## tetragonal Zr5Ru4Ni (P4/mmm), (110) surface plane, 9.1 Å slab
PET-OMat-S (machine-learned potential) results
surface energy: 1.75 J m-2

## tetragonal BaSr4Ca (P4/mmm), (110) surface plane, 13.3 Å slab
r2SCAN meta-GGA results
remark: doubtful: the cells may differ in a second way, such as a distortion that only some of them made, so their differences needn't come from the stated change
surface energy: 0.38 J m-2

## monoclinic CuAlSSe (Cc), (010) surface plane, 15.3 Å slab
DFT-LDA results
remark: doubtful: it includes the strain energy of another functional's geometry
surface energy: 0.64 J m-2

## tetragonal LaRhPF (P4/nmm), (100) surface plane, 3.9 Å slab
SevenNet-l3i5 (machine-learned potential) results
surface energy: 0.51 J m-2

## B2 ScPt (Pm-3m), (110) surface, 9.2 Å film
r2SCAN+SOC results
remark: doubtful: it includes the strain energy of another functional's geometry
surface energy: 1.21 J m-2

## NbNiAl2 (I-4m2), (100) surface, 3.8 Å film
PET-OMat-S (machine-learned potential) results
surface energy: 1.63 J m-2

## cubic Ca2RuH6 (Fm-3m), (111) surface plane, 8.2 Å slab
r2SCAN+D3(BJ)-ATM results
surface energy: 0.72 J m-2

## NaO (P63/mmc), (11-20) surface, 7.4 Å film
DFT (PBEsol) results
surface energy: 0.69 J m-2

## rhombohedral Sc2AsS (R-3m), (11-20) surface plane, 3.7 Å slab
HSE06 hybrid DFT results
remark: doubtful: it includes the strain energy of another functional's geometry
surface energy: 1.11 J m-2

## NbV2C2 (R-3m), (11-20) surface, 7.5 Å film
HSE03 results
remark: doubtful: it includes the strain energy of another functional's geometry
surface energy: 3.17 J m-2

## Ta2Nb2C3 (R-3m), (10-11) surface, 10.7 Å film
PET-OMAD-S (machine-learned potential) results
remark: doubtful: the cells may differ in a second way, such as a distortion that only some of them made, so their differences needn't come from the stated change
surface energy: 3.09 J m-2

## tetragonal Ba3IrO7 (P4/mbm), (100) surface plane, 7.8 Å slab
DFT (PBEsol) results
surface energy: 0.26 J m-2

## hexagonal Sc3IrGa5 (P-62m), (10-10) surface plane, 17.1 Å slab
PET-MAD-S 1.6 (machine-learned potential) results
surface energy: 1.62 J m-2

## rhombohedral CdIn4Sb4S (R3m), (11-20) surface plane, 4.5 Å slab
r2SCAN+D3(BJ)-ATM results
surface energy: 0.41 J m-2

## rhombohedral Sc3S2 (R-3c), (0001) surface plane, 11.7 Å slab
HSE06 hybrid DFT results
remark: doubtful: it includes the strain energy of another functional's geometry
surface energy: 1.23 J m-2

## tetragonal BaNbRhAs2 (I-4m2), (100) surface plane, 12.2 Å slab
MS1 results
remark: doubtful: it includes the strain energy of another functional's geometry
surface energy: 1.15 J m-2